Simulation summary

GGA-PBE predicts that Bi2CdO6 (C2/m, no. 12) (remark: doubtful: it includes the strain energy of another functional's geometry) has an energy of formation of -0.75 eV per atom.
PBE+D3(BJ) gives MoSe8TaW2 (Pmm2, no. 25) a density of states within about 0.4 eV of the Fermi level of 0.258 states/eV per atom.
GGA-PBE gives monoclinic C5Nb6 (ε_[100] = -1.2%, uniaxial) a density of states within about 0.4 eV of the Fermi level of 0.354 states/eV per atom, an energy relative to the unstrained cell of 2.239 meV/atom and a uniaxial stress, positive in tension of -4.561 GPa.
PET-MAD-S 1.6 (machine-learned potential) predicts that WGe2 (I4/mmm) (at 1.5 GPa) has a lowest optical phonon at the zone centre (negative if imaginary) of 171.5 cm⁻¹.